r2SCAN meta-GGA gives rhombohedral Li₃Zr₁₆Zn₂₉ (space group R32) a modulus of rigidity of 67 GPa and an elastic modulus (E) of 166 GPa.
r2SCAN meta-GGA predicts that SrCaAlSbO6 (space group Pc) has a modulus of rigidity of 101 GPa and an elastic modulus (E) of 256 GPa.